compound, system, theory, remark, molecular adsorption energy (negative if bound) [eV]
"NH2/NH-terminated amorphous Si3N4 (4.3 NH2/nm², 4.3 NH/nm²)", "N,N-dimethylaniline adsorbed, 1.16 nm² surface unit cell", rev-vdW-DF2//r2SCAN+rVV10, not checked against measurements; one patch of a glass that a learned potential made; the reference surface relaxed to a lower form; the slab has a lower form, -0.71